Simulation summary

Task: estimate the revTPSS result for GeSi2C3 (#156).
Answer: calculated smallest direct gap 2.907 eV

Q: What does GLLB-SC give for Sr2HfTiO6 (#123) ((110) biaxial strain, ε = +4.5%) (remark: doubtful)?
A: The hole mass (harmonic mean over directions) is 1.734 m_e.

Task: estimate the r²SCAN+D3(BJ)-ATM result for InGaAl2N4 (#82) (+2.4% [100] uniaxial strain).
Answer: energy relative to the unstrained cell 3.577 meV/atom and uniaxial stress, positive in tension 4.225 GPa

Task: estimate the r2SCAN meta-GGA result for marcasite-type RuP2 (remark: without LO-TO splitting).
Answer: highest zone-center phonon frequency 506 cm-1

Q: What does HSE06 hybrid DFT give for BaAlSiH (#156) ((0001) biaxial strain, ε = -1.6%) (remark: doubtful: it includes the strain energy of another functional's geometry)?
A: The energy relative to the unstrained cell is 8.512 meV/atom.

Q: What does GGA-PBEsol give for Mg2LaTe3F (#187)?
A: The elastic constant C13 is 33.07 GPa, the elastic constant C33 is 99.45 GPa and the elastic constant C44 is 29.31 GPa.

Task: estimate the rev-vdW-DF2 result for TaNbO2S2 (#8) ((100) biaxial strain, ε = +2.4%).
Answer: density of states within about 0.2 eV of the Fermi level 0.436 states/eV per atom

Task: estimate the PET-OMat-S (machine-learned potential) result for Cd2BiCl (#166).
Answer: lowest optical phonon at the zone centre (negative if imaginary) -52.75 cm⁻¹

Task: estimate the GGA-PBE result for MnCoNi2 (#47) (-3% [001] uniaxial strain).
Answer: lattice constant a 2.504 Å, lattice constant b 3.614 Å, lattice constant c 4.887 Å, density 8.682 g/cm³, mean distance to the nearest neighbour 2.419 Å and shortest distance from Co to its first shell of neighbours 2.443 Å

Q: What does DFT-LDA give for a sheet of NbW2S6 (+1.2% uniaxial strain along a shortest lattice vector)?
A: The density of states within about 0.2 eV of the Fermi level is 0.328 states/eV per atom, the energy relative to the unstrained cell is 1.524 meV/atom and the uniaxial stress, positive in tension is 1.550 N/m.

Task: estimate the GGA-PBE result for a sheet of PbSe (+1.2% biaxial strain in its plane).
Answer: calculated smallest direct gap 1.317 eV

Q: What does PET-OMat-S (machine-learned potential) give for Pt2Pd2Si3Ge (#6)?
A: The bulk modulus is 150 GPa.

Task: estimate the GGA-PBE result for CaPd5 (#191) (constrained to the CaCu5 lattice).
Answer: elastic constant C33 553.1 GPa, elastic constant C44 117.2 GPa, Poisson's ratio (Hill average) 0.342, longitudinal speed of sound in a polycrystal 6.236 km/s, transverse speed of sound in a polycrystal 3.060 km/s and elastic Debye temperature 411.8 K

Task: estimate the r2SCAN meta-GGA result for GeSiN2O (#4) ((100) biaxial strain, ε = +1.5%).
Answer: energy relative to the unstrained cell 4.328 meV/atom and mean in-plane stress, positive in tension 3.627 GPa

Q: What does PW91 give for YScN2 (#12) (-0.8% [100] uniaxial strain)?
A: The volume is 13 Å³/atom.

Q: What does GGA-PBEsol give for σ-Ta2Al (#136) (+1% strain along the [110] axis, no transverse cell relaxation)?
A: The mean distance to the nearest neighbour is 2.650 Å, the shortest distance from Ta to its first shell of neighbours is 2.563 Å and the longest distance from Ta to its first shell of neighbours is 3.309 Å.